DFT results

With r2SCAN, we obtain for NbON in Fdd2, #43 a mean atoms-in-molecules (AIM) basin volume for Nb of 9.2 Å3, a mean atoms-in-molecules (AIM) basin volume for O of 11.9 Å3 and a mean atoms-in-molecules (AIM) basin volume for N of 11.3 Å3. Calculations on Hf₃V₂Al₆ in Pmmn, #59 with r2SCAN yield a mean atoms-in-molecules (AIM) basin volume for Hf of 16.7 Å3, a mean atoms-in-molecules (AIM) basin volume for V of 14.6 Å3 and a mean atoms-in-molecules (AIM) basin volume for Al of 18.3 Å3. Calculations on CrI₂F₂ in Cmmm, #65 with r2SCAN+U+rVV10 yield a mean atoms-in-molecules (AIM) basin volume for Cr of 9.5 Å3, a mean atoms-in-molecules (AIM) basin volume for I of 39.5 Å3 and a mean atoms-in-molecules (AIM) basin volume for F of 14.6 Å3. Calculations on Y₃Pd₂Au in P4/mmm, #123 with r2SCAN yield a mean atoms-in-molecules (AIM) basin volume for Y of 15.6 Å3, a mean atoms-in-molecules (AIM) basin volume for Pd of 27.7 Å3 and a mean atoms-in-molecules (AIM) basin volume for Au of 29.8 Å3. With r2SCAN, we obtain for Zr₄AuGe in P4/mcc, #124 a mean atoms-in-molecules (AIM) basin volume for Zr of 19.0 Å3, a mean atoms-in-molecules (AIM) basin volume for Au of 25.0 Å3 and a mean atoms-in-molecules (AIM) basin volume for Ge of 22.9 Å3. With r2SCAN+rVV10, we obtain for GaSeCl in Pmn2₁, #31 a mean atoms-in-molecules (AIM) basin volume for Ga of 13.5 Å3, a mean atoms-in-molecules (AIM) basin volume for Se of 30.8 Å3 and a mean atoms-in-molecules (AIM) basin volume for Cl of 32.7 Å3. Calculations on La₈Te₄SeS₃ in R3̄m, #166 with r2SCAN+rVV10 yield a mean atoms-in-molecules (AIM) basin volume for La of 23.9 Å3, a mean atoms-in-molecules (AIM) basin volume for Te of 41.5 Å3, a mean atoms-in-molecules (AIM) basin volume for Se of 32.0 Å3 and a mean atoms-in-molecules (AIM) basin volume for S of 28.7 Å3. Calculations on La3InSn6 in Cmmm with r2SCAN yield a mean atoms-in-molecules (AIM) basin volume for La of 23.8 Å3, a mean atoms-in-molecules (AIM) basin volume for In of 25.5 Å3 and a mean atoms-in-molecules (AIM) basin volume for Sn of 31.8 Å3. Calculations on RbCoCl3 in P63/mmc with r2SCAN+U+rVV10 yield a mean atoms-in-molecules (AIM) basin volume for Rb of 27.5 Å3, a mean atoms-in-molecules (AIM) basin volume for Co of 10.2 Å3 and a mean atoms-in-molecules (AIM) basin volume for Cl of 28.6 Å3. Calculations on Y₂AuZn in P4/mmm, #123 with r2SCAN yield a mean atoms-in-molecules (AIM) basin volume for Y of 16.5 Å3, a mean atoms-in-molecules (AIM) basin volume for Au of 32.4 Å3 and a mean atoms-in-molecules (AIM) basin volume for Zn of 25.9 Å3. Calculations on Li(N₂H₄)(BH₄) in Cc, #9 with r2SCAN+rVV10 yield a mean atoms-in-molecules (AIM) basin volume for Li of 3.3 Å3, a mean atoms-in-molecules (AIM) basin volume for B of 3.9 Å3, a mean atoms-in-molecules (AIM) basin volume for N of 14.5 Å3 and a mean atoms-in-molecules (AIM) basin volume for H of 7.1 Å3. Calculations on V13Mo3 in Amm2 with r2SCAN yield a mean atoms-in-molecules (AIM) basin volume for V of 12.6 Å3 and a mean atoms-in-molecules (AIM) basin volume for Mo of 18.2 Å3.